First-principles data

With r2SCAN, we obtain for the (110) surface of Hf2SnO6 (P42/mnm) an adsorption energy of the undissociated H2 molecule with the r²SCAN meta-GGA of -0.25 eV.
With r2SCAN, we obtain for orthorhombic Ba2Sr3CaSi2O10(111) surface (#63) an adsorption energy of the undissociated H2 molecule with the r²SCAN meta-GGA of -0.13 eV.
With r2SCAN, we obtain for monoclinic Y2Mg3ONSe3Br(11-3) surface (#11) an adsorption energy of the undissociated H2 molecule with the r²SCAN meta-GGA of -0.13 eV.
With r2SCAN, we obtain for tetragonal Ba3MnO5(101) surface (#140) an adsorption energy of the undissociated H2 molecule with the r²SCAN meta-GGA of -0.15 eV.
Calculations on tetragonal Ni2Cu2Zn3Sn(112) surface (#115) with r2SCAN yield an adsorption energy of the undissociated H2 molecule with the r²SCAN meta-GGA of -0.18 eV.
Calculations on triclinic SrZr(PO4)2(001) surface (#2) with r2SCAN yield an adsorption energy of the undissociated H2 molecule with the r²SCAN meta-GGA of -0.11 eV.
Calculations on rhombohedral CaY8PtTe8(2-1-16) surface (#148) with r2SCAN yield an adsorption energy of the undissociated H2 molecule with the r²SCAN meta-GGA of -0.22 eV.
With r2SCAN, we obtain for orthorhombic Y3IrO(010) surface (#63) an adsorption energy of the undissociated H2 molecule with the r²SCAN meta-GGA of -0.10 eV.
With r2SCAN, we obtain for the (010) surface of CsV4O8 (Cm) an adsorption energy of the undissociated H2 molecule with the r²SCAN meta-GGA of -0.16 eV.
With r2SCAN, we obtain for monoclinic SrReO4(11-1) surface (#14) an adsorption energy of the undissociated H2 molecule with the r²SCAN meta-GGA of -0.10 eV.
With r2SCAN, we obtain for tetragonal Rh2InAl(110) surface (#123) an adsorption energy of the undissociated H2 molecule with the r²SCAN meta-GGA of -0.63 eV.
With r2SCAN, we obtain for hexagonal Ti9GeAs8(10-10) surface (#187) an adsorption energy of the undissociated H2 molecule with the r²SCAN meta-GGA of -0.23 eV.